Simulation summary

MgZrNi2 (P4/mmm, no. 123) by r2SCAN (remark: without LO-TO splitting) => maximum zone-center phonon frequency (no LO-TO splitting) 294 cm-1